Computed values

| compound | system | theory | remark | binding energy (positive if bound) relative to interstitial H 5.0 Å into the amorphous InGaZnO4 (Fermi level at the VBM of amorphous InGaZnO4) [eV] |
|---|---|---|---|---|
| Fe on Ga's site with added H near the interface of amorphous SiO2 on amorphous InGaZnO4 (model 2) | 4.1 Å into the amorphous InGaZnO4 from interface 1 | DFT (r2SCAN) | one site in one model; includes a wider rearrangement of the stack; an unsure charge correction; not checked against measurements | 0.12 |